Simulation summary

interstitial P in the W(110) subsurface (1.8 phosphorus atoms per nm², in the most stable of the sites lying 2.15 to 4.3 Å under the surface) was studied in BEEF-vdW on rescaled rev-vdW-DF2 geometries (remark: the same calculation in rev-vdW-DF2 missed its lab check on pure metals), where its absorption energy (P taken from gaseous PH3 minus 3/2 H2, negative if exothermic) equals 5.80 eV and its energy relative to P on the surface equals 8.36 eV.

Within rev-vdW-DF2, CH2C(O)CHC(CH)O on Rh(111) with 3.0 preadsorbed I atoms per nm² (A = 1.01 nm²) is found to have a net Bader charge on the adsorbate of -0.83 e, a work function change on adsorption of 0.59 eV and a highest harmonic wavenumber of the adsorbate of 3088 cm-1.

Within r²SCAN+rVV10 on rescaled r²SCAN geometries, H trapped at a vacancy of Cu in CuAl2 (space group I4/mcm) (H next to 2 Al) (remark: not checked against measurements; a site further from the vacancy may bind it more) is found to have a binding energy of interstitial H to the vacancy (positive if they attract, without zero-point energy) of 0.00 eV and a binding energy of interstitial H to the vacancy (positive if they attract, with zero-point energy from r2SCAN) of -0.01 eV.

Within transition-state theory on optB88-vdW//r²SCAN+rVV10, MoO2Cl2 adsorbed on a full inhibitor layer of butanethiol (bound by BuSH + OH* → C4H9S* + H2O; 2.7 per nm²) on amorphous TiO2 with 4.1 OH per 100 Å² of surface (supercell area of 1.46 nm²) (remark: not checked against measurements; one patch of a glass that a learned potential made; with estimated vibrations) is found to have a Arrhenius activation energy of molecular desorption (400 °C) of 1.30 eV, a log10 of the rate constant of molecular desorption in s⁻¹ (250 °C) of 5.3, a log10 of the rate constant of molecular desorption in s⁻¹ (400 °C) of 8.1 and a log10 of the rate constant of molecular desorption in s⁻¹ (550 °C) of 9.9.

Within transition-state theory on ωB97M-V//r²SCAN+rVV10, the reaction Si2H6 → SiH2(SiH3)* + H* (opening one of the surface's Si-Ge bonds) on Si0.5Ge0.5(100)-(2×1) slab with one Cl adsorbed on each atom of the surface dimers (at a gas pressure of 10 Pa, in a 1.22 nm² simulation cell) (remark: r2SCAN+rVV10 missed its lab check on sticking probabilities; a lower path may exist; a lower, reacted state exists; one random arrangement of the alloy; the product can fall back, so it assumes a further step that takes 1 s; with estimated vibrations) is found to have a log10 of the net rate per site in s⁻¹, ignoring competing reactions (150 °C) of -19.9, a log10 of the net rate per site in s⁻¹, ignoring competing reactions (250 °C) of -16.0, a log10 of the net rate per site in s⁻¹, ignoring competing reactions (350 °C) of -13.8 and a log10 of the net rate per site in s⁻¹, ignoring competing reactions (450 °C) of -13.5.

Within scalar-relativistic LDA, an isolated pair of neutral Fe and Se atoms (lowest electronic state found, spin-unrestricted) (remark: unlike r2SCAN's) is found to have a net number of unpaired spins (0.4 Å apart) of 0.00, a net number of unpaired spins (1.2 Å apart) of 0.00, a net number of unpaired spins (1.3 Å apart) of 0.00, a net number of unpaired spins (1.4 Å apart) of 2 and a net number of unpaired spins (1.5 Å apart) of 2.

The etch step (*Si)3SiH + NH3(g) → (*Si)2SiH(NH2) + *SiH (NH3 breaking the Si-Si back bond) on mono-H-terminated Si(111), one H per top-layer Si (cell area 1.15 nm²) was studied in transition-state theory on ωB97M-V//r²SCAN+rVV10 (remark: r2SCAN+rVV10 missed its lab check on barriers), where its log10 of the rate of crossing the barrier in s⁻¹ (from the gas at 1 Torr, per free site, 25 °C) equals -26.8, its log10 of the rate of crossing the barrier in s⁻¹ (from the gas at 1 Torr, per free site, 250 °C) equals -14.3, its log10 of the rate of crossing the barrier in s⁻¹ (from the gas at 1 Torr, per free site, 600 °C) equals -7.4 and its log10 of the rate constant of crossing the barrier in s⁻¹ (from the adsorbed state, 25 °C) equals -20.2.

Ca3Ag2Al7 (space group R-3m, No. 166) (relaxed using the r2SCAN functional) was studied in DFT-PBEsol, where its product ρλ of resistivity and mean free path (constant mean free path, along a) equals 13.0 ×10⁻¹⁶ Ω m², its product ρλ of resistivity and mean free path (constant mean free path, along c) equals 25.2 ×10⁻¹⁶ Ω m² and its product ρλ of resistivity and mean free path (constant mean free path, from the conductivity's mean over directions) equals 15.5 ×10⁻¹⁶ Ω m².

An O atom (bonded to 1 In, 2 Ga and 1 Zn; 2.98 Å from the defect) at interstitial H (charge -1; as a hydroxyl; nearest metals Ga at 2.3 Å, Ga at 2.6 Å, In at 2.9 Å, Ga at 2.9 Å and Zn at 3.0 Å) in a-InGaZnO4 obtained at a quenching rate of 270 K ps⁻¹ was studied in HSE06 on r²SCAN geometries (remark: such values missed their lab check; a learned potential made the glass; metals trap two of the electrons, and in HSE06 such forms are almost never as stable as charge +1; includes a lasting rearrangement of the glass), where its quadrupole coupling C_Q of ¹⁷O equals 2.43 MHz.

The Vac_O–Vac_O center in corundum (aluminum(III) oxide) (charge +1, spin 1/2, about Ci symmetry, nucleus: Al with 5 O at 1.84 to 1.95 Å, with the most spin, mean of 2 alike) was studied in r²SCAN on HSE06 geometries, where its quadrupole coupling eQVzz/h of ²⁷Al equals 6.33 MHz and its net spin on the atom (in its Voronoi cell) equals 0.178 electrons.

Within rev-vdW-DF2, TaNI* → TaI* + N* on ε-TaN(10-11) (N-terminated) (remark: the saddle has no imaginary mode on a rigid slab) is found to have a Ta-N distance in the transition state (breaking bond) of 3.46 Å, a net Bader charge on the adsorbate in the transition state of -0.65 e and a zero-point correction to the forward barrier of -0.03 eV.

Within rev-vdW-DF2, HI adsorbed on Al/Sc-terminated Al3Sc(111) is found to have a shortest bond from adsorbate I to surface Sc of 3.03 Å and a I-H bond length within the adsorbate of 1.67 Å.